Simulation summary

RPBE//rev-vdW-DF2 run on SiCl2 adsorbed on Si-terminated Mo3Si(110) precovered with 14.8 Si per nm², 1.35 nm² cell (remark: the same calculation in rev-vdW-DF2 missed its lab check on clean surfaces; an adsorbed state may be short-lived; the layer has a lower arrangement that the search missed) finished: ΔE_ads (negative for stable adsorption) = -1.06 eV, E_ads − E_ads(clean surface), positive if weaker = 0.59 eV
HSE06 run on alpha-TeO₂, Se_O center, atoms exchanged with reservoirs of the pure elements (remark: not converged with the cell's size; not checked against measurements) finished: formation energy at the VBM for charge state +4 = -2.02 eV
optB86b-vdW on r2SCAN geometries run on PtAl₂ [Fm3̄m], Cu_Al center (remark: not checked against measurements) finished: heat of solution of copper (references: bulk Cu and bulk Al) = 1.36 eV
r2SCAN run on ordered In₀.₂₅Al₀.₇₅As [P4̄3m], Taᵢ center, chemically ordered alloy finished: QTAIM charge of the Ta atom with the defect in the +2 charge state = 0.74 e, QTAIM charge of the Ta atom with the defect in the +1 charge state = 0.48 e, QTAIM charge of the Ta atom with the defect in the 0 charge state = 0.17 e, QTAIM charge of the Ta atom with the defect in the -1 charge state = -0.10 e
r2SCAN run on BeTe [F4̄3m], decohesion between adjacent (110) planes, cleaved between atomic layers 2.00 Å apart, each surface terminated by both Be and Te finished: decohesion stress at 0.15 Å opening without atomic relaxation = 6.15 GPa, decohesion stress at 0.3 Å opening without atomic relaxation = 9.67 GPa, decohesion stress at 0.45 Å opening without atomic relaxation = 11.3 GPa, decohesion stress at 0.6 Å opening without atomic relaxation = 11.7 GPa, decohesion stress at 0.8 Å opening without atomic relaxation = 10.9 GPa, decohesion stress at 1.05 Å opening without atomic relaxation = 8.94 GPa
optB88-vdW//rev-vdW-DF2 run on the reaction HfHNF* → HfHF* + N* on Hf/N-terminated HfN(100) (remark: this method puts whole depositions too far uphill) finished: reaction energy with each species adsorbed separately = 2.45 eV
HSE06 run on θ-Al₂O₃, Mg_Al center, charge 0, spin 1/2, on the Al site with 6 O at a mean 1.93 Å, about C1 symmetry, nucleus: O with 2 Al at 1.83 to 1.96 Å and 1 Mg at 2.12 Å, with the most spin (remark: HSE06, which gave the structure, may spread the hole too far) finished: smallest-magnitude principal value of the ¹⁷O hyperfine tensor = 70.3 MHz, intermediate-magnitude principal value of the ¹⁷O hyperfine tensor = 70.9 MHz, ¹⁷O principal hyperfine coupling constant (largest in magnitude) = -292 MHz, core spin-polarisation contribution to A_iso(¹⁷O) = 101 MHz
HSE06 run on Si₂N₂O [Cmc2₁], B_Si-N_O complex, charge +1, spin 1/2, about C1 symmetry, nucleus: N with 1 N at 1.53 Å and 1 Si at 1.75 Å, part of the defect and with the most spin finished: ¹⁴N isotropic hyperfine coupling constant = 20.8 MHz, ¹⁴N dipolar HFCC A_dip (A∥ = A_iso + 2A_dip) = 42.3 MHz, ¹⁴N nuclear quadrupole coupling constant = -6.33 MHz, asymmetry of the EFG tensor = 0.45, net unpaired spin inside the atomic Voronoi polyhedron = 0.852 electrons, l = 0 projected spin population in the atom's PAW sphere = 0.018 electrons